zinc blende gallium(III) arsenide, Nb atom occupying a Ga lattice site (NbGa), charge +1, 1 unpaired electron, no free-carrier scattering, 1e20 defects/cm³ by HSE06 (partly with r2SCAN force constants) + T-matrix and Boltzmann transport (remark: the same calculation in r2SCAN missed its lab check on dopants that give free carriers; the defect's scattering is probably a little low; leaves out scattering by the defect's spin or reorientation; from a small supercell, whose images affect the defect strongly) -> decrease in the lattice contribution to the thermal conductivity at room temperature 41 %, added lattice thermal resistivity Δ(1/κ_L) at room temperature 15 m K/kW
4H-silicon carbide, Al atom occupying a C lattice site (AlC), 4H polytype, hexagonal (h) C site, charge +4, 1 unpaired electron, Al relaxed off the site, like an interstitial beside a vacancy, no free-carrier scattering, 1e20 defects/cm³, averaged over directions by r2SCAN + T-matrix and Boltzmann transport (remark: this method missed its lab check on dopants that give free carriers; the defect's scattering is probably a little low; leaves out scattering by the defect's spin or reorientation; rough, as its electronic state depends on the k-points) -> decrease in the lattice contribution to the thermal conductivity at room temperature 70 %, added lattice thermal resistivity Δ(1/κ_L) at room temperature 5.5 m K/kW
diamond cubic Si (Fd-3m), Te on Si's site, neutral, 1e20 defects/cm³ by PBEsol (partly with r2SCAN force constants) + T-matrix and Boltzmann transport (remark: the same calculation in r2SCAN missed its lab check; rough, as its electronic state depends on the k-points; sensitive to a small gap between the defect's levels) -> decrease in the lattice contribution to the thermal conductivity at room temperature 63 %, added lattice thermal resistivity Δ(1/κ_L) at room temperature 13 m K/kW
monoclinic gallium(III) oxide, Sr atom occupying a Ga lattice site (SrGa), octahedral Ga site, charge -1, no free-carrier scattering, 1e20 defects/cm³, averaged over directions by HSE06 (partly with r2SCAN force constants) + T-matrix and Boltzmann transport (remark: the same calculation in r2SCAN missed its lab check on dopants that give free carriers; the defect's scattering is probably a little low; probably a little high, from the phonon mesh) -> decrease in the lattice contribution to the thermal conductivity at room temperature 22 %, added lattice thermal resistivity Δ(1/κ_L) at room temperature 17 m K/kW
cubic zinc(II) selenide, Sb atom occupying a Zn lattice site (SbZn), charge +1, no free-carrier scattering, 1e20 defects/cm³ by r2SCAN + T-matrix and Boltzmann transport (remark: this method missed its lab check on dopants that give free carriers; the defect's scattering is probably a little low) -> decrease in the lattice contribution to the thermal conductivity at room temperature 48 %, added lattice thermal resistivity Δ(1/κ_L) at room temperature 50 m K/kW